Simulation summary

## YAu2Al2 [I4/mmm], neutral O interstitial, 25-atom cell
PBEsol results
near-Fermi-level density of states (DOS, window half-width ≈ 0.4 eV): 0.458 states/eV per atom